hybrid DFT (HSE06) predicts that the B-vacancy pair (BSi–VSi) in diamond cubic Si in Fd-3m, no. 227 (charge -1, spin 1, about C3v symmetry, nucleus: Si with 4 Si at 2.36 to 2.37 Å, 3.99 Å from the atom with the most spin, mean of 6 alike) has a net spin within the atom's Voronoi cell of 0.032 electrons, a s-projected spin magnetization within the atom's PAW sphere of 0.003 electrons, a site-projected net spin of p character (PAW sphere) of 0.011 electrons and a d contribution to the site's PAW-sphere spin magnetisation of 0.001 electrons.